Calculated properties

r²SCAN+rVV10 run on BaPtSn3 (space group I4mm) finished: shear modulus of elasticity = 33 GPa, Young's modulus of elasticity = 87 GPa
r2SCAN run on Ba24Sr11TiO36 (space group P1) finished: calculated energy band gap = 0.0 eV
r2SCAN run on La2W3O12 (space group Pbcn) finished: formation energy = -2.8 eV/atom; vs measured: La2W3O12 (C2/c): formation enthalpy = -4540 kJ/mol, or -2.768 eV/atom
RPBE run on MnGaGe (space group P4/nmm), (001) surface plane, slab: large finished: ΔE_O (RPBE) = 0.646 eV